Simulation summary

BEEF-vdW gives monoclinic Co₂NiP₆Si₃ (C2) a mean atomic volume of 17 Å³ per atom.
LDA gives trigonal ordered Sn₀.₅Ge₀.₅Pb₃ (P3m1) a lowest zone-center optical phonon frequency (negative if imaginary) of 15.81 cm⁻¹.